Computed values

With HISS, we obtain for an O vacancy near the interface of monoclinic-phase HfO2(001) on an amorphous SiO2 layer (0.2 Å into the monoclinic HfO2 from interface 1, at a site bonded to 2 Hf + 1 Si) (remark: one site in one model; the defect moves or rebonds away from this site; the same calculation in HSE06 missed its lab check) a (+2/0) charge transition level above the VBM of monoclinic HfO2 of 5.19 eV.